| Compound | Symmetry | System | Functional | Result | measured |
|---|---|---|---|---|---|
| zinc blende iridium mononitride | - | - | r²SCAN | calculated density 13.84 g/cc; mean nearest-neighbour (NN) spacing 2.003 angstrom; unit cell dimension a 4.626 angstrom; average Ir-site bond length (4 nearest neighbors) 2.003 angstrom | - |
| ordered TiS<sub>1.5</sub>Te<sub>0.5</sub> | P3m1, no. 156 | - | r2SCAN+D3(BJ) | calculated density 4.213 g/cc; mean nearest-neighbour (NN) spacing 2.472 angstrom; unit cell dimension a 3.482 angstrom; unit-cell parameter c 12.00 angstrom; average Ti-site bond length (6 nearest neighbors) 2.506 angstrom | - |
| Pd<sub>3</sub>CuIr<sub>4</sub> | Fmm2, no. 42 | - | r²SCAN | calculated density 16.79 g/cc; mean nearest-neighbour (NN) spacing 2.683 angstrom; unit cell dimension a 5.433 angstrom; lattice constant b 8.804 angstrom; unit-cell parameter c 9.527 angstrom; average Pd-site bond length (12 nearest neighbors) 2.724 angstrom | - |
| Ni<sub>7</sub>Sb | P-6m2, no. 187 | - | GGA-PBEsol | calculated density 9.679 g/cc; mean nearest-neighbour (NN) spacing 2.477 angstrom; unit cell dimension a 5.062 angstrom; unit-cell parameter c 4.117 angstrom; average Sb-site bond length (12 nearest neighbors) 2.547 angstrom | - |
| ULi<sub>2</sub>Se<sub>3</sub> | C2/m, no. 12 | - | GGA-PBEsol | calculated density 6.300 g/cc; mean nearest-neighbour (NN) spacing 2.760 angstrom; unit cell dimension a 6.859 angstrom; lattice constant b 11.87 angstrom; unit-cell parameter c 6.729 angstrom; ∠(a, c) of the conventional cell 109.9 deg | - |
| SnGa<sub>4</sub>Zn<sub>3</sub>Sr<sub>2</sub> | P-4m2, no. 115 | - | r²SCAN | calculated density 6.004 g/cc; mean nearest-neighbour (NN) spacing 2.734 angstrom; unit cell dimension a 4.376 angstrom; unit-cell parameter c 11.11 angstrom; average Sn-site bond length (4 nearest neighbors) 2.738 angstrom | - |
| bismuth monotelluride (BiTe) | P6<sub>3</sub>/mmc, no. 194 | - | r²SCAN | calculated density 8.432 g/cc; mean nearest-neighbour (NN) spacing 3.236 angstrom; unit cell dimension a 4.235 angstrom; unit-cell parameter c 17.07 angstrom; average Bi-site bond length (6 nearest neighbors) 3.245 angstrom | BiTe (tsumoite, P-3m1): density 8.16 g/cm³ (measured specific gravity) |
| TiMnFePt | F-43m | +0.75% biaxial strain in the (001) plane | GGA-PBEsol | calculated density 10.91 g/cc; mean nearest-neighbour (NN) spacing 2.596 angstrom; distance from platinum to the closest atom in its first coordination shell 2.596 angstrom; first-shell Pt bond distance (max.) 2.596 angstrom; strain perpendicular to the (001) plane -1.081 % | - |
| Au2AgCu2In | P-6m2 | - | r²SCAN | calculated density 12.74 g/cc; mean nearest-neighbour (NN) spacing 2.646 angstrom; unit cell dimension a 4.493 angstrom; unit-cell parameter c 5.544 angstrom; average Au-site bond length (14 nearest neighbors) 2.917 angstrom | - |
| Al<sub>3</sub>Ru<sub>2</sub>La<sub>3</sub> | C2/m, no. 12 | - | r²SCAN | calculated density 6.086 g/cc; mean nearest-neighbour (NN) spacing 2.736 angstrom; unit cell dimension a 16.11 angstrom; lattice constant b 4.690 angstrom; unit-cell parameter c 5.103 angstrom; ∠(a, c) of the conventional cell 97.82 deg | - |
| PtCa<sub>2</sub> | Fm-3m, no. 225 | - | GGA-PBEsol | calculated density 5.618 g/cc; mean nearest-neighbour (NN) spacing 2.978 angstrom; unit cell dimension a 6.878 angstrom; average Ca-site bond length (3 nearest neighbors) 2.978 angstrom | - |
| ZrCo2Al | P4/mmm | P4/mmm order with 33% unlike pairs | GGA-PBEsol | calculated density 7.244 g/cc; mean nearest-neighbour (NN) spacing 2.578 angstrom | - |
| LaNi2Ge2 | I4/mmm | - | GGA-PBEsol | calculated density 7.895 g/cc; mean nearest-neighbour (NN) spacing 2.533 angstrom; unit cell dimension a 4.141 angstrom; unit-cell parameter c 9.849 angstrom; average La-site bond length (16 nearest neighbors) 3.216 angstrom | a = 4.187, c = 9.918 Å (CeAl2Ga2 type) |
| HgSnPb<sub>3</sub>S<sub>5</sub> | R3m, no. 160 | - | HSE | calculated density 7.354 g/cc; mean nearest-neighbour (NN) spacing 2.902 angstrom; unit cell dimension a 4.145 angstrom; unit-cell parameter c 50.12 angstrom; average S-site bond length (6 nearest neighbors) 2.920 angstrom | - |
| Zr<sub>4</sub>C<sub>3</sub> | R-3m, no. 166 | - | r²SCAN | calculated density 6.354 g/cc; mean nearest-neighbour (NN) spacing 2.290 angstrom; unit cell dimension a 3.343 angstrom; unit-cell parameter c 32.47 angstrom; first-shell ⟨d⟩ at the Zr site 2.339 angstrom | - |
| PbHg4S2Se3 | Imm2 | - | r²SCAN | calculated density 7.256 g/cc; mean nearest-neighbour (NN) spacing 2.661 angstrom; unit cell dimension a 4.373 angstrom; lattice constant b 4.375 angstrom; unit-cell parameter c 31.36 angstrom; average Pb-site bond length (4 nearest neighbors) 2.940 angstrom | - |
| Al<sub>5</sub>N<sub>2</sub>PAs<sub>2</sub> | R3m, no. 160 | ordered, space group R3m, 30% unlike pairs | r²SCAN | calculated density 3.365 g/cc; mean nearest-neighbour (NN) spacing 2.123 angstrom; unit cell dimension a 3.615 angstrom; unit-cell parameter c 89.92 angstrom | - |
| Zn<sub>3</sub>Mg<sub>2</sub>Te<sub>2</sub>O<sub>3</sub> | P1, no. 1 | - | HSE | calculated density 5.217 g/cc; mean nearest-neighbour (NN) spacing 2.124 angstrom; unit cell dimension a 5.292 angstrom; lattice constant b 6.253 angstrom; unit-cell parameter c 6.328 angstrom; average Te-site bond length (4 nearest neighbors) 2.670 angstrom | - |
| Cd<sub>2</sub>TlCsSb<sub>2</sub> | P-3m1, no. 164 | - | GGA-PBEsol | calculated density 6.827 g/cc; mean nearest-neighbour (NN) spacing 3.142 angstrom; unit cell dimension a 5.007 angstrom; unit-cell parameter c 9.026 angstrom; average Cd-site bond length (3 nearest neighbors) 2.942 angstrom | - |
| AlSnZnZr | Pmmm, no. 47 | - | GGA-PBEsol | calculated density 6.862 g/cc; mean nearest-neighbour (NN) spacing 2.893 angstrom; unit cell dimension a 4.087 angstrom; lattice constant b 4.096 angstrom; unit-cell parameter c 4.370 angstrom; average Sn-site bond length (12 nearest neighbors) 2.960 angstrom | - |
| ordered Ta<sub>1.5</sub>Nb<sub>0.5</sub>W | Cmmm, no. 65 | - | GGA-PBEsol | calculated density 16.47 g/cc; mean nearest-neighbour (NN) spacing 2.783 angstrom; unit cell dimension a 4.564 angstrom; lattice constant b 13.70 angstrom; unit-cell parameter c 6.471 angstrom; average Nb-site bond length (8 nearest neighbors) 2.817 angstrom | - |
| GaTlCl<sub>6</sub> | C2, no. 5 | - | HSE06+D3 | calculated density 3.810 g/cc; mean nearest-neighbour (NN) spacing 2.402 angstrom; unit cell dimension a 6.365 angstrom; lattice constant b 11.01 angstrom; unit-cell parameter c 6.405 angstrom; ∠(a, c) of the conventional cell 109.0 deg | - |
| PbZn<sub>2</sub>Co<sub>3</sub> | P-3m1, no. 164 | - | r²SCAN | calculated density 10.88 g/cc; mean nearest-neighbour (NN) spacing 2.473 angstrom; unit cell dimension a 4.174 angstrom; unit-cell parameter c 5.209 angstrom; average Pb-site bond length (8 nearest neighbors) 2.586 angstrom | - |
| MgSb<sub>4</sub> | P2<sub>1</sub>/c, no. 14 | - | GGA-PBEsol | calculated density 5.500 g/cc; mean nearest-neighbour (NN) spacing 2.842 angstrom; unit cell dimension a 5.819 angstrom; lattice constant b 6.085 angstrom; unit-cell parameter c 8.830 angstrom; ∠(a, c) of the conventional cell 99.08 deg | - |